Simulation summary

[optB88-vdW//r2SCAN+rVV10] bare cubic TaN(100), distorted, full inhibitor layer of trimethoxy(propyl)silane (bound by Si(nPr)(OMe)3 → SiC6H15O3* + ½ H2), 1.54 nm² cell, 1.3 molecules per nm² (remark: r2SCAN+rVV10 missed its lab check on layers' densities and losses; its electronic state is in doubt): reaction energy per molecule, averaged over the layer = -2.62 eV
[rev-vdW-DF2//r2SCAN+rVV10] bare TiN(100), full inhibitor layer of phenol (bound by phenol → C6H5O* + ½ H2), 1.78 nm² cell, 5.6 molecules per nm² (remark: r2SCAN+rVV10 missed its lab check on layers' densities and losses; its electronic state is in doubt): reaction energy per molecule, averaged over the layer = -1.36 eV
[rev-vdW-DF2//r2SCAN+rVV10] clean Ru(10-10), full inhibitor layer of (dimethylamino)trimethylsilane (bound by SiMe3(NMe2) → SiC5H14N* + ½ H2), 0.92 nm² cell, 2.2 molecules per nm² (remark: r2SCAN+rVV10 missed its lab check on layers' densities and losses; its electronic state is in doubt): reaction energy per molecule, averaged over the layer = -1.00 eV
[optB88-vdW//r2SCAN+rVV10] native cobalt oxide, modelled as wurtzite CoO(0001) with 5.7 bridging OH/nm², full inhibitor layer of ethanol (bound by EtOH + OH* → C2H5O* + H2O), 1.40 nm² cell, 5.7 molecules per nm² (remark: r2SCAN+rVV10 missed its lab check on layers' densities and losses; this method nearly closes the oxide's gap): reaction energy per molecule, averaged over the layer = -0.15 eV
[rev-vdW-DF2//r2SCAN+rVV10] OH-terminated amorphous HfO2 (6.7 OH nm⁻²), full inhibitor layer of FC6H4NH2 (bound by FC6H4NH2 + OH* → C6H5NF* + H2O), 1.19 nm² cell, 3.3 molecules per nm² (remark: r2SCAN+rVV10 missed its lab check on layers' densities and losses; one patch of a glass that a learned potential made): reaction energy per molecule, averaged over the layer = 0.21 eV
[r2SCAN+rVV10] GaN(0001) with 3/4 ML OH and 1/4 ML H2O on the top-layer Ga atoms, full inhibitor layer of butanethiol (bound by BuSH + OH* → C4H9S* + H2O), 1.05 nm² cell, 2.9 molecules per nm² (remark: this method missed its lab check on layers' densities and losses; another form might fill its gaps; the slab has a lower form; this layer may not form): reaction energy per molecule, averaged over the layer = -0.07 eV
[r2SCAN+rVV10] Mo(110), with half a layer of O in threefold hollows (2×1), full inhibitor layer of aniline (bound by aniline → C6H6N* + ½ H2), 1.82 nm² cell, 3.9 molecules per nm² (remark: this method missed its lab check on layers' densities and losses): reaction energy per molecule, averaged over the layer = -1.24 eV
[r2SCAN+rVV10] clean Ir(111), full inhibitor layer of butanethiol (bound by BuSH → C4H9S* + ½ H2), 1.59 nm² cell, 5.7 molecules per nm² (remark: this method missed its lab check on layers' densities and losses): reaction energy per molecule, averaged over the layer = -1.83 eV